First-principles data

r²SCAN+D4 predicts that Sr2CuO3 [Immm, #71] (-1% biaxial strain in the (010) plane) has a density of states within about 0.2 eV of the Fermi level of 0.112 states/eV per atom.

SOGGA predicts that GaSbAs2 [R-3m, #166] has a density of states within about 0.2 eV of the Fermi level of 0.322 states/eV per atom, a mean Fermi velocity of 12.51 10⁵ m/s, a Drude plasma energy (mean over directions) of 8.471 eV, a Drude plasma energy (in the basal plane) of 8.308 eV, a Drude plasma energy (along c) of 8.786 eV and a resistivity times mean free path, ρλ (mean over directions) of 9.662 10⁻¹⁶ Ω m².

AM05 predicts that Ag2TlBSe4 [I-4, #82] has a density of states within about 0.2 eV of the Fermi level of 0.061 states/eV per atom.

DFT (r2SCAN) predicts that Li5AgCu4 [Cmmm, #65] (-2.25% uniaxial strain along [100]) has a density of states within about 0.2 eV of the Fermi level of 0.292 states/eV per atom and a uniaxial stress, positive in tension of -1.632 GPa.

DFT (PBEsol) predicts that CaPdGa6 [P4/mmm] (on the lattice of CaPdAl6) has a density of states within about 0.2 eV of the Fermi level of 0.305 states/eV per atom.

DFT (PBEsol) gives CuAlF5 [Immm, #71] a density of states within about 0.2 eV of the Fermi level of 0.226 states/eV per atom, a spin polarisation near the Fermi level of -99.99 % and a largest spin moment on one atom of 0.753 μB.

r²SCAN+D3(BJ)+SOC gives HfNb2Mo3 [Cmmm, #65] (on the lattice of TaNb2Mo3) a density of states within about 0.2 eV of the Fermi level of 0.823 states/eV per atom.

DFT (r2SCAN) predicts that Hf2ZrAl3 [Cmmm, #65] has a density of states within about 0.2 eV of the Fermi level of 0.669 states/eV per atom.